SnCuGdSe<sub>2</sub>S (space group Cmcm) by r2SCAN => principal EFG component V<sub>zz</sub> at the S site -6.27 ×10²¹ V/m², quadrupole asymmetry parameter for sulfur 0.67, magnitude of C<sub>Q</sub>(S) 10.5 MHz, frequency of the uppermost S NQR line 5.65 MHz
In<sub>4</sub>As<sub>3</sub>Te (space group I-42m) by r2SCAN+rVV10 => principal EFG component V<sub>zz</sub> at the In site 11.1 ×10²¹ V/m², quadrupole asymmetry parameter for indium 0.01, magnitude of C<sub>Q</sub>(In) 207 MHz, frequency of the uppermost In NQR line 34.6 MHz